First-principles data

| formula | symmetry | functional | result |
|---|---|---|---|
| TaV2Sb | P42/mmc | r2SCAN meta-GGA | number of electrons in occupied 5d states per Ta atom 4.3; occupied Ta 5d band center relative to the Fermi level -2.38 eV; number of electrons in occupied 3d states per V atom 4.0; occupied V 3d band center relative to the Fermi level -1.36 eV; number of electrons in occupied 5s states per Sb atom 1.4; occupied Sb 5s band center relative to the Fermi level -10.98 eV |
| C12H22Au2Cl6F4P2 | C2/m, monoclinic | r²SCAN+rVV10 | number of electrons in occupied 5d states per Au atom 9.6; occupied Au 5d band center relative to the valence band maximum -1.92 eV; number of electrons in occupied 2p states per C atom 3.0; occupied C 2p band center relative to the valence band maximum -4.39 eV; number of electrons in occupied 3p states per P atom 2.8; occupied P 3p band center relative to the valence band maximum -3.82 eV |
| Sc6Sb5Se | C2/m, monoclinic | r2SCAN meta-GGA | number of electrons in occupied 4p states per Se atom 4.8; occupied Se 4p band center relative to the Fermi level -4.59 eV |
| LaY9In2 | P4/mmm, tetragonal | r2SCAN meta-GGA | number of electrons in occupied 5s states per In atom 1.2; occupied In 5s band center relative to the Fermi level -5.63 eV; number of electrons in occupied 5p states per In atom 2.6; occupied In 5p band center relative to the Fermi level -1.67 eV |
| TiRhAs | P-62m, hexagonal | r2SCAN meta-GGA | number of electrons in occupied 3d states per Ti atom 2.9; occupied Ti 3d band center relative to the Fermi level -2.18 eV; number of electrons in occupied 4d states per Rh atom 8.3; occupied Rh 4d band center relative to the Fermi level -3.13 eV; number of electrons in occupied 4s states per As atom 1.5; occupied As 4s band center relative to the Fermi level -12.65 eV |
| Ba2ScTcO6 | C2/m | r2SCAN meta-GGA | number of electrons in occupied 5p states per Ba atom 5.9; occupied Ba 5p band center relative to the Fermi level -12.22 eV; number of electrons in occupied 3d states per Sc atom 1.3; occupied Sc 3d band center relative to the Fermi level -3.87 eV; number of electrons in occupied 4d states per Tc atom 4.5; occupied Tc 4d band center relative to the Fermi level -4.53 eV |
| LaScNi2Al4 | Amm2, orthorhombic | r2SCAN meta-GGA | number of electrons in occupied 5d states per La atom 2.5; occupied La 5d band center relative to the Fermi level -2.38 eV; number of electrons in occupied 4f states per La atom 0.2; occupied La 4f band center relative to the Fermi level -1.73 eV; number of electrons in occupied 3d states per Sc atom 1.7; occupied Sc 3d band center relative to the Fermi level -1.69 eV |
| NbVIrPt | Pmmm | r2SCAN meta-GGA | number of electrons in occupied 5d states per Pt atom 8.8; occupied Pt 5d band center relative to the Fermi level -4.36 eV |
| Hf3Fe4As4 | Pm, monoclinic | r2SCAN meta-GGA | number of electrons in occupied 5d states per Hf atom 3.3; occupied Hf 5d band center relative to the Fermi level -3.14 eV; number of electrons in occupied 3d states per Fe atom 6.8; occupied Fe 3d band center relative to the Fermi level -2.78 eV; number of electrons in occupied 4s states per As atom 1.5; occupied As 4s band center relative to the Fermi level -12.33 eV |
| Ca2CeHfAs4 | P2/m | r2SCAN meta-GGA | number of electrons in occupied 4p states per As atom 4.2; occupied As 4p band center relative to the valence band maximum -1.91 eV |
| Zr7Rh2Pt2 | Imm2 | r2SCAN meta-GGA | number of electrons in occupied 4d states per Zr atom 3.0; occupied Zr 4d band center relative to the Fermi level -2.07 eV; number of electrons in occupied 4d states per Rh atom 8.3; occupied Rh 4d band center relative to the Fermi level -3.28 eV; number of electrons in occupied 5d states per Pt atom 8.8; occupied Pt 5d band center relative to the Fermi level -4.19 eV |
| BaMo2O3(PO4)(P2O7) | Cc, monoclinic | r²SCAN+U | number of electrons in occupied 2p states per O atom 4.9; occupied O 2p band center relative to the valence band maximum -3.90 eV |